Calculated properties

When Sr2PtRhN2 (space group Pmmm, No. 47) is calculated with r2SCAN, the electric field gradient V_zz at Sr is -4.20 ×10²¹ V/m², the η_Q(Sr) is 0.00, the Sr quadrupolar coupling constant C_Q (absolute value) is 31.0 MHz, the frequency of the uppermost Sr NQR line is 5.17 MHz, the electric field gradient V_zz at Rh is -14.6 ×10²¹ V/m² and the η_Q(Rh) is 0.13.
When Li2PbGeSe4 (space group I-42m, No. 121) is calculated with r2SCAN, the effective mass of electrons is 0.42 m_e.
We ran r²SCAN+rVV10 on ZnGa2Po4 (space group P-42m, No. 111) and found that its average volume per atom is 33 Å^3/atom.
We ran r2SCAN on RbCoTiS3 (space group P21/m, No. 11) and found that its magnetic moment is 0.0 Bohr magnetons per atom.